Simulation summary

Formula, Symmetry, Case, Theory, Remark, Formation energy E_f [eV]
GaAl3As3Sb, Pmm2, "neutral F interstitial, 32-atom cell, from the pure elements", HSE06, doubtful: it includes the strain energy of another functional's geometry, -2.58